[r2SCAN+rVV10] β-Si3N4(0001) with 6.0 NH2 and 6.0 NH per nm², band of the scissor of NH2 bonded to Si (5 modes per cell) at the reacting site before the step N-H* + Hf(NEtMe)4 → N-Hf(NEtMe)3* + HNEtMe, 1.5 nm² cell (remark: such values missed their lab check in r2SCAN+rVV10): harmonic wavenumber of the band's lowest mode = 1522 cm-1, harmonic wavenumber of the band's highest mode = 1536 cm-1, harmonic wavenumber (as seen by a field normal to the surface) = 1535 cm-1, harmonic wavenumber (as seen by a field parallel to the surface) = 1524 cm-1